{"formula": "BiTeI", "sg": "P-3m1, #164", "xc": "vdW-DF-cx", "density [g/cm³]": 6.86, "measured": "BiTeI (P3m1): density = 6.91 g/cm³"}